Simulation summary

| Crystal | Symmetry | System | Theory | Remark | ⁹¹Zr anisotropic hyperfine coupling constant b (A∥ = a + 2b) [MHz] |
|---|---|---|---|---|---|
| hexagonal lanthanum oxide | P-3m1 | zirconium-vacancy pair (ZrLa–VO), charge +2, spin 1/2, on the O site with 4 La at a mean 2.39 Å, about C3v symmetry, nucleus: Zr with 6 O at 2.14 to 2.18 Å, part of the defect, 4.04 Å from the atom with the most spin | DD-PBE0 on HSE06 geometries | hardly checked against measurements for such a metal; the isotropic part lacks core polarization | -1.56 |
| HZO (HfZrO4) | Pc | silicon-vacancy pair (SiHf–VO), polar orthorhombic phase, Hf and Zr in alternate (001) planes, charge +1, spin 1/2, on the O site with 2 Hf and 2 Zr at a mean 2.19 Å, about C1 symmetry, nucleus: Zr with 6 O at 2.06 to 2.27 Å, 3.4 Å from the atom with the most spin | DD-PBE0 on HSE06 geometries | hardly checked against measurements for such a metal; this charge is never the stable one; the orbital term is left out, and may be large; the isotropic part lacks core polarization | -8.77 |
| baddeleyite (zirconia) | - | osmium on the zirconium site (OsZr), charge +2, spin 1, about C1 symmetry, nucleus: Zr with 7 O at 2.04 to 2.27 Å, 3.46 Å from the atom with the most spin | HSE06 | hardly checked against measurements for such a metal; the isotropic part lacks core polarization | -1.01 |
| ZrSiO4 | I41/amd | P on Si's site next to a vacancy of Zr, charge 0, spin 1/2, about C1 symmetry, nucleus: Zr with 8 O at 1.97 to 2.38 Å, 2.38 Å from the atom with the most spin | HSE06 | this charge is never the stable one; the isotropic part lacks core polarization | 0.32 |
| baddeleyite-type hafnium oxide | - | zirconium-vacancy pair (ZrHf–VO), charge -1, spin 1/2, on the O site with 4 Hf at a mean 2.20 Å, about C1 symmetry, nucleus: Zr with 6 O at 2.12 to 2.28 Å, part of the defect and with the most spin | DD-PBE0 on HSE06 geometries | hardly checked against measurements for such a metal; the orbital term is left out, and may be large; the isotropic part lacks core polarization | -11.3 |
| alpha-quartz silica | P3_221 | tin-zirconium pair (SnSi–ZrSi), charge +1, spin 1/2, about C1 symmetry, nucleus: Zr with 6 O at 1.89 to 2.74 Å, part of the defect, 2.33 Å from the atom with the most spin | DD-PBE0 on HSE06 geometries | the isotropic part lacks core polarization | 0.23 |
| alpha-alumina | R-3c | yttrium-zirconium pair (YAl–ZrAl), charge -1, spin 1, about C1 symmetry, nucleus: Zr with 6 O at 2.09 to 2.22 Å, part of the defect and with the most spin | PBEsol on HSE06 geometries | hardly checked against measurements for such a metal; the orbital term is left out, and may be large; the isotropic part lacks core polarization | -12.3 |